Calculated properties

We ran r²SCAN+rVV10 on the fluorinated rutile SnO<sub>2</sub>(110) surface (4.7 terminal and 4.7 bridging F per nm²) after adsorption of 6.2 HF per nm² (1.29 nm² cell) (remark: a rebuilt layer, which a real surface needn't reach; sensitive to the slab's thickness) and found that its valence-band maximum (VBM) of the upper half-slab on the absolute vacuum scale is -8.47 eV and its lowest unoccupied eigenvalue of the upper half of the slab, aligned to the vacuum level is -6.48 eV. When SnO<sub>2</sub>:Bi (P42/mnm, 4.17% of the Sn sublattice, [Bi] = 1.1×10²¹ cm⁻³) (periodic array of neutral dopants, at the undoped r2SCAN lattice, no spin-orbit coupling) is calculated with LAK on r²SCAN geometries (remark: not checked against measurements; its carriers are neither clearly free nor bound), the doped-to-undoped conduction band velocity ratio at the filling level for one electron per dopant, corrected for supercell band folding is 0.92, the unfolded conduction-band spectral weight at the Fermi level expected for one electron per dopant is 79 %, the Bi character of the conduction band at the Fermi level corresponding to one electron per dopant is 2.8 % and the projected weight of the undoped conduction band on the atom to be replaced, at the level one electron per dopant would reach is 2.3 %. When gaseous SnMe(OMe)2 (name: dimethoxo(methyl)tin) is calculated with B2GP-PLYP-D3(BJ)//ωB97X-D3(BJ) (remark: not checked against measurements), the first vertical ionization energy is 7.81 eV, the adiabatic ionization energy (AIE) is 6.93 eV, the vertical EA is 1.74 eV, the electron affinity (adiabatic) is 2.42 eV and the vertical photodetachment energy of the anion is 2.89 eV. We ran r²SCAN+rVV10 on initially bare amorphous Al2O3, after adsorbing 9.9 HF per nm² (1.11 nm² cell) (remark: a rebuilt layer, which a real surface needn't reach; from a provisional projection; one patch of a glass that a learned potential made; the slab may be too thin) and found that its ⟨ICOHP⟩ of H–O bonds, added H bound to 1 O is -9.29 eV and its mean hydrogen–oxygen bond order (ICOBI) for added hydrogen bound to 1 O is 0.76. We ran HSE on the boron–phosphorus complex (BSi–PSi) in α-quartz SiO<sub>2</sub> (in its lowest form at each charge) (remark: the supercell may bias an open shell's anisotropy; not checked against measurements) and found that its lowest principal value of the force dipole tensor at defect charge q = +1, Fermi level at the top of the valence band (positive when it dilates the crystal) is -9.0 eV, its P<sub>2</sub> (principal elastic dipole components ordered P<sub>1</sub> ≤ P<sub>2</sub> ≤ P<sub>3</sub>, positive = expansive), q = +1, E<sub>F</sub> = E<sub>VBM</sub> is -5.8 eV and its highest principal component of the elastic dipole tensor, P<sub>max</sub> (charge state +1, Fermi level at the valence band maximum, positive for expansion of the host) is -2.6 eV. We ran HSE06 on r²SCAN geometries on a Ga atom (with a share of the trapped electrons; neighbours O at 1.89, 2.01 and 2.06 Å; nearest metal Ga at 2.63 Å; 1.43 Å from the defect) at an O vacancy (charge 0; the missing O was bonded to 2 Ga and 1 Zn; nearest metals Ga at 1.4 Å, Ga at 1.5 Å, Zn at 2.1 Å, Ga at 2.8 Å and Ga at 3.7 Å) in a-InGaZnO (In:Ga:Zn = 2:1:1) (remark: such values missed their lab check; a learned potential made the glass) and found that its ⁷¹Ga NMR quadrupolar coupling parameter C_Q is -32.9 MHz and its asymmetry parameter of the nuclear quadrupole interaction is 0.61. We ran r²SCAN+rVV10 on dual cation-doped m-HfO<sub>2</sub> (P21/c) with Gd on 3.12% and Sc on 3.12% of cation sites and charge-compensating vacancies on 1.56% of O sites (stress-free, one quasi-random Hf30GdScO63 cell) (remark: not checked against measurements) and found that its Hill-averaged bulk modulus is 187 GPa and its G<sub>H</sub> is 100 GPa. We ran HSE06 on r²SCAN geometries on an In atom (bonded to 5 O at 2.02 to 2.25 Å) in amorphous In-Ga-Zn oxide (In:Ga:Zn = 5:1:3) (defect-free, quenched sample 2) (remark: such values missed their lab check, which had only other elements; a learned potential made the glass; the sign means little, as η is near 1) and found that its ¹¹⁵In NMR quadrupolar coupling parameter C_Q is 204 MHz. When a surface Ti atom (bonded to 5 O, and to O of the adsorbate; 1.2 Å below the adsorbate-free surface's top heavy atom) beside the adsorbed product of the step MoO2Cl2 → MoO2Cl* + Cl* on pristine (110) facet of rutile-type TiO<sub>2</sub> (coverage 0.87 per nm²) is calculated with r²SCAN ΔSCF on r²SCAN+rVV10 geometries (remark: its lab check passed, but had no case like this; the product may have lower forms; less sure for a transition metal in a compound), the Ti 2p3/2 core-level shift with respect to the substrate line is 0.25 eV, the initial-state contribution to the Ti 2p3/2 core-level shift relative to the substrate peak is 0.26 eV and the core-hole screening contribution to the Ti 2p3/2 BE shift relative to the substrate signal is -0.01 eV. When GaAs in F-43m (in tension along [210], other stresses relaxed) is calculated with r²SCAN, the ε<sub>trans</sub> along [001] at ε<sub>axial</sub> = +30% is -16.5 %. When GaN(10-10), with one NH2 on each top Ga and one H on each top N is calculated with PBEsol ΔSCF on r²SCAN+rVV10 geometries (remark: its lab check passed, but had no case like this), the E<sub>B</sub>(N 1s) (interior site ~6 Å deep, E<sub>vac</sub> = 0, calibrated to one experimental line) is 401.23 eV. We ran LC-ωPBE-D3(BJ)/SMD//B3LYP-D4 on Si(OH)<sub>3</sub>–NHSi(CH<sub>3</sub>)<sub>3</sub> + H2O (aqueous Si–N cleavage, SiCN cluster model) (3 further explicit waters, in pure water, associative path) (remark: this method missed its lab check; the change with temperature is unreliable; ωB97M-V's Si-N barriers are far below those from measured etch rates) and found that its log10 k (Eyring, per bond, k in s⁻¹, 80 °C, pure water) is -0.8 and its log10 k (Eyring, per bond, k in s⁻¹, 160 °C, pure water) is -0.1. We ran RPBE//rev-vdW-DF2 on CH3C(C)CH2 adsorbed on Ru(0001) (remark: the same calculation in rev-vdW-DF2 missed its lab check) and found that its formation energy (reference species: CH<sub>4</sub>(g), H<sub>2</sub>(g)) is 4.05 eV. When Ta on Ge's site in zinc-blende GeSi in F-43m is calculated with r²SCAN, the tantalum Bader net charge at a total defect charge of +1 is 0.91 e, the tantalum Bader net charge at a total defect charge of 0 is 0.95 e and the tantalum Bader net charge at a total defect charge of -1 is 0.89 e. When chlorine on the lithium site (ClLi) in LiAl in Fd-3m is calculated with LAK + defect scattering theory (remark: not checked against measurements; may not be converged with the cell's size), the Δρ<sub>0</sub>/c in the dilute limit is 30.0 μΩ cm per at.%. We ran LC-ωPBE-D3(BJ)/SMD//B3LYP-D4 on the splitting of the silicon model compound Si(SiH<sub>3</sub>)F<sub>2</sub>-SiH<sub>3</sub> at the Si-Si bond by the F⁻ anion in water (3 further explicit waters, etchant at 1 mol/L, associative path) (remark: this method missed its lab check; no saddle was found, so a constrained structure stands in for it) and found that its relative Gibbs energy of TS2 (Si-Si cleavage, 25 °C, separated reactants = 0) is 70.7 kJ mol⁻¹.